CdZn3Se2STe (Cm) / optB86b-vdW (remark: doubtful: it includes the strain energy of another functional's geometry) / energy of mixing from CdZn3S3Te and CdZn3Se3Te in the Cm structure: 2.484 meV/atom